{"compound": "NiSi2", "space_group": "Fm-3m, #225", "system": "N interstitial defect (N_i), under 1 bar of N2, if no compound forms", "method": "DFT (r2SCAN)", "remark": "not checked against measurements", "common logarithm of the equilibrium N-to-host atom ratio in solid solution at 100 °C": -24.6, "common logarithm of the equilibrium N-to-host atom ratio in solid solution at 400 °C": -15.2, "common logarithm of the equilibrium N-to-host atom ratio in solid solution at 800 °C": -10.8}
{"compound": "AlSb", "space_group": "F-43m, #216", "system": "Cu_Al substitutional defect at a 30° Shockley partial with Al core, Burgers vector 1/6⟨112⟩, line along ⟨110⟩, glide plane (111), core structure: glide set, with its core atoms paired along the line, one defect per 17.5 Å of line", "method": "DFT (r2SCAN)", "remark": "this method missed its lab check in Si", "binding energy to the dislocation (positive = attractive) at a Fermi level 0.14 eV above the VBM [eV]": 1.11, "binding energy to the dislocation (positive = attractive) at a Fermi level 1 eV above the VBM [eV]": -0.11}